DFT results

According to r²SCAN+U, cubic Rb₂HgNiF₆ in Fm3̄m has a calculated smallest valence-to-conduction band separation at the same k-point of 2.34 eV and a calculated Eg (with SOC) of 2.29 eV.
According to hybrid DFT (HSE06), monoclinic (H₃O)₂C₂O₂N₈ in C2/m has a calculated smallest valence-to-conduction band separation at the same k-point of 4.24 eV and a calculated Eg (with SOC) of 4.24 eV.
At the hybrid DFT (HSE06) level, monoclinic BaSmCl₅ in C2/c (remark: 4f levels left out) shows a calculated smallest valence-to-conduction band separation at the same k-point of 5.39 eV.
At the r²SCAN+rVV10 level, monoclinic Na₃Pu₂SbTe₆ in C2/m shows a calculated smallest valence-to-conduction band separation at the same k-point of 0.79 eV.
According to hybrid DFT (HSE06), orthorhombic La₃BiSe₆ in Cmc2₁ has a calculated smallest valence-to-conduction band separation at the same k-point of 2.04 eV, a calculated Eg (with SOC) of 1.70 eV and a calculated minimum direct band gap with spin-orbit coupling of 1.72 eV.
According to hybrid DFT (HSE06), monoclinic AgGa₂Br₈ in C2/m has a calculated smallest valence-to-conduction band separation at the same k-point of 1.20 eV.
At the hybrid DFT (HSE06) level, monoclinic CaFeF₅ in P2₁/c shows a calculated smallest valence-to-conduction band separation at the same k-point of 5.11 eV.
At the hybrid DFT (HSE06) level, orthorhombic Sr₃CrP₃ in Cmce shows a calculated smallest valence-to-conduction band separation at the same k-point of 0.74 eV.
According to hybrid DFT (HSE06), trigonal CoAlIrO₆ in P3̄1c has a calculated smallest valence-to-conduction band separation at the same k-point of 1.17 eV.
According to hybrid DFT (HSE06), trigonal TlGa₂F₉ in P321 has a calculated smallest valence-to-conduction band separation at the same k-point of 5.44 eV, a calculated Eg (with SOC) of 5.31 eV and a calculated minimum direct band gap with spin-orbit coupling of 5.41 eV.
At the hybrid DFT (HSE06) level, triclinic Na₄MoO₂N₂ in P1̄ shows a calculated smallest valence-to-conduction band separation at the same k-point of 3.56 eV and a calculated Eg (with SOC) of 3.49 eV.
According to hybrid DFT (HSE06), Ca2AlTiSi2O9F in P-1 has a calculated smallest valence-to-conduction band separation at the same k-point of 4.88 eV and a calculated Eg (with SOC) of 4.87 eV.
At the hybrid DFT (HSE06) level, Rb5PtO2Se in P4/mmm shows a calculated smallest valence-to-conduction band separation at the same k-point of 1.67 eV.
According to hybrid DFT (HSE06), monoclinic K₆SI₂Cl₂ in C2/m has a calculated smallest valence-to-conduction band separation at the same k-point of 2.98 eV, a calculated Eg (with SOC) of 2.97 eV and a calculated minimum direct band gap with spin-orbit coupling of 2.97 eV.
At the hybrid DFT (HSE06) level, monoclinic Na₂NpSbTe₄ in P2/m shows a calculated smallest valence-to-conduction band separation at the same k-point of 1.61 eV.
According to DFT (r2SCAN), triclinic Na₆(PF₆)F₆ in P1̄ has a calculated smallest valence-to-conduction band separation at the same k-point of 0.82 eV.